First-principles data

YAl3P2N2 in Cm by SCAN (remark: doubtful: it includes the strain energy of another functional's geometry) -> ΔH_mix relative to YAl3N4 (Cm) and YAl3P4 (Cm) 47.05 meV atom⁻¹